Computed values

* MgTe (space group R-3m), +2% uniaxial strain along [11-20], other dimensions held: r2SCAN+D3(BJ) lowest optical phonon at the zone centre (negative if imaginary) 62.29 cm⁻¹
* Pb2Fe2OS2F2 (space group I4/mmm), at a pressure of 2 GPa: r2SCAN (remark: doubtful: two programs disagree under PBEsol) spin polarisation near the Fermi level -99.61 %
* Ta3ZrW2 (space group P4/mmm), +1% uniaxial strain along [001]: r2SCAN (remark: without LO-TO splitting) highest zone-center phonon 184 cm⁻¹
* MgCd2Sc6Zn3 (space group Cmmm): r2SCAN volume 20 Å³ per atom
* Rb3MoO3F3 (space group R3): LDA volume 17 Å³ per atom
* CsRb2As (space group Fm-3m): SG4 formation energy -0.2 eV per atom
* Ti4Zn (space group I4/mmm), -1.2% isotropic strain within the (100) plane: PBEsol density of states within about 0.2 eV of the Fermi level 1.189 states/eV per atom, energy relative to the unstrained cell 2.623 meV/atom, mean in-plane stress, positive in tension -2.221 GPa
* Fe3GaSn2 (space group P6/mmm): LAK largest spin moment on one atom 2.616 μB